CsBCl4 (F-43m) by PBE => net magnetic moment 0.00 μB per atom
cubic Ca3PCl3 by r2SCAN+rVV10 => density 2.37 g/cm³, energy above competing phases -29 meV/atom, cohesive energy 4.38 eV/atom
GaAl(BO3)2 (R-3) by PBE => volume 8.5 Å³ per atom
cubic Li3Bi (Fm-3m) by r²SCAN => net magnetic moment 0.00 μB per atom
calcium niobium boride (CaNb2B6) (P6/mmm) by PBE => net magnetic moment 0.00 μB per atom
thallium vanadium fluoride (TlVF6) (R-3) by HSE06, on r2SCAN's cells => slope of the HSE06 band gap with pressure -302 meV per GPa, HSE06 gap's slope with the logarithm of the volume 5.92 eV
CsSr2ReO6 (C2/m) by r²SCAN => density 6.27 g/cm³, cohesive energy 5.36 eV/atom
CsCrCl3 (Cmcm) by r2SCAN+U+rVV10 => largest atomic moment 3.43 μB, magnetisation 0.00 T, lead of parallel spins over the best other order -57 meV per magnetic atom [expt.: CsCrCl3 (phase not stated): ordered moment = 3.2 μB (for Cr, neutron diffraction)]